DFT results

Task: estimate the PBEsol result for ErCoSi (P4/nmm).
Answer: E_form -0.8 eV/atom

Q: What does HSE12 give for Cu2AgAl3 (P4/mmm)?
A: The calculated electronic band gap is 0.0 eV.